Calculated properties

crystal; case; theory; remark; P 2p3/2 core-level shift with respect to P bound to 3 Cl atoms in gaseous PCl₃ [eV]
bare α-Al2O3(0001); P atom (bonded to 3 O of the surface) of reacted PCl3 (split into P (on O) and 3 × Cl (on Al)), coverage 0.73 per nm²; HSE06 ΔSCF on r2SCAN+rVV10 geometries; "not checked against measurements; other products may be lower"; -1.52